Computed values

With r²SCAN+rVV10//rev-vdW-DF2, we obtain for the reaction N2H4* + I* → NH2NH* + HI* on N/Ti-terminated TiN(100) (remark: not checked against measurements) a surface reaction energy ΔE, each adsorbate in its own cell of 1.78 eV.
Calculations on the reaction HfCl4 → HfCl3* + Cl* at a full inhibitor layer of (dimethylamino)trimethylsilane (bound by SiMe3(NMe2) + H* → SiC3H9* + C2H7N; 2.5 per nm²), less one molecule per cell, on OH-terminated amorphous HfO₂ (6.7 OH nm⁻²) (lateral cell area: 1.19 nm²) with r²SCAN+rVV10 (remark: not checked against measurements; in the adsorbed product the ligand only bridges to the surface; one patch of a glass that a learned potential made) yield an energy change of reaction from isolated reactants to adsorbed products of -2.22 eV.
With transition-state theory with Eckart tunneling on PW6B95-D3(BJ)//ωB97X-D3(BJ), we obtain for the vapor-phase reaction of the acetylacetonate complex Ir(acac) with CH₃OH yielding IrH(CH₃O)(acac) (acac: acetylacetonate) (remark: the same calculation in ωB97M-V missed its lab check on rates; in ωB97M-V at 300 °C it's limited by collisions, so only an upper bound; overstated, as the saddle lies below the reactants; may be far slower at low pressure) a log10 of the bimolecular rate constant in cm³/(molecule·s) at 100 °C (high-pressure limit) of -9.4, a log10 of the bimolecular rate constant in cm³/(molecule·s) at 200 °C (high-pressure limit) of -9.3, a log10 of the bimolecular rate constant in cm³/(molecule·s) at 300 °C (high-pressure limit) of -9.4 and a log10 of the bimolecular rate constant in cm³/(molecule·s) at 400 °C (high-pressure limit) of -9.8.
Calculations on the gas-phase reaction CH3CH2OH + cyclo[OSiH2OSiH2OSiH2] → CH3CH2OSiH2OSiH2OSiH2OH (second reactant: a molecular model of a siloxane ring of three Si; surface modeled: silica) with ωB97X-D3(BJ) yield a product H-O distance for the bond that was broken of 1.91 angstrom, a Mayer bond order (MBO) of the cleaved H–O bond in the product of 0.05, a d(H–O) of the new bond in the product of 0.97 angstrom, a Mayer bond order of the new H-O bond in the product of 0.91, a d(Si–O) of the new bond in the product of 1.65 angstrom and a Mayer bond order of the new Si-O bond in the product of 1.09.
With scalar-relativistic CCSD(T), we obtain for an isolated neutral Ar–Sr atom pair (state: lowest found, energy reference: free atoms) (remark: not checked against measurements) a two-body interaction energy at 2.8 Å separation of 0.471 eV, a two-body interaction energy at 3 Å separation of 0.312 eV, a two-body interaction energy at 3.25 Å separation of 0.196 eV, a two-body interaction energy at 3.5 Å separation of 0.123 eV, a two-body interaction energy at 3.75 Å separation of 0.072 eV and a two-body interaction energy at 4 Å separation of 0.038 eV.
Calculations on Cu_Al in alpha-Al₂O₃ (R3̄c, rhombohedral) (charge -1, spin 1/2, about C1 symmetry, nucleus: O with 3 Al at 1.83 to 1.94 Å and 1 Cu at 1.92 Å, 1.92 Å from the atom with the most spin, mean of 2 alike) with hybrid DFT (HSE06) yield a principal component of A(¹⁷O) with the smallest absolute value of -29.7 MHz, a principal component of A(¹⁷O) with the second-largest magnitude of -29.8 MHz, a largest-magnitude principal value of the ¹⁷O hyperfine tensor of -67.8 MHz and a core correction A_1c to the ¹⁷O Fermi-contact hyperfine coupling of 9.39 MHz.
Calculations on an O atom (bonded to 2 Ga and 1 Zn; 3.85 Å from the defect) at an O vacancy holding one H (charge -1; as H on metal; the missing O was bonded to 1 In, 1 Ga and 1 Zn; nearest metals Zn at 2.0 Å, In at 2.1 Å, Ga at 2.2 Å, Ga at 2.6 Å and Ga at 2.9 Å) in amorphous InGaZnO₄ with DFT (r2SCAN) (remark: not checked against measurements; a learned potential made the glass; it may ionize in a larger cell; metals trap two of the electrons, and in HSE06 such forms are almost never as stable as charge +1; without the cell's charged background, about 0.2 eV higher per unit of positive charge; with the core hole its sign may differ) yield an O 1s binding energy shift without final-state effects, relative to the O average in the defect-free film of -0.18 eV and an initial-state contribution to the O 1s binding energy shift, referenced to the same atom with no defect present of -0.07 eV.
Calculations on a Zn atom (neighbours O at 1.89, 1.99 and 2.00 Å; H at 1.71 Å; nearest metal Zn at 2.72 Å; 1.71 Å from the defect) at an O vacancy holding one H (charge -1; as H on metal; the missing O was bonded to 1 In and 3 Zn; nearest metals Zn at 2.0 Å, Zn at 2.1 Å, Zn at 2.4 Å, In at 2.5 Å and Zn at 3.1 Å) in amorphous oxide of In and Zn in the atomic ratio 1:3 with DFT (r2SCAN) (remark: not checked against measurements; a learned potential made the glass; it may ionize in a larger cell; metals trap two of the electrons, and in HSE06 such forms are almost never as stable as charge +1; includes a lasting rearrangement of the glass; without the cell's charged background, about 0.2 eV higher per unit of positive charge; with the core hole its sign may differ) yield a Zn 1s binding energy shift without final-state effects, relative to the Zn average in the defect-free film of 0.48 eV and an initial-state contribution to the Zn 1s binding energy shift, referenced to the same atom with no defect present of 0.64 eV.